Computed values

aqueous cleavage of the Si-O bond of Si(OH)3-OSO2OH (a cluster model of SiO2 in sulfuric acid) by H2PO4⁻, 3 further explicit waters, etchant at 1 mol/L, associative path
functional: PBE0-D3(BJ)/SMD//B3LYP-D4
remark: this method missed its lab check; the change with temperature is unreliable
log10 of the Eyring rate per bond in s⁻¹ (80 °C, 1 mol/L of etchant): 8.1
log10 of the Eyring rate per bond in s⁻¹ (160 °C, 1 mol/L of etchant): 9.0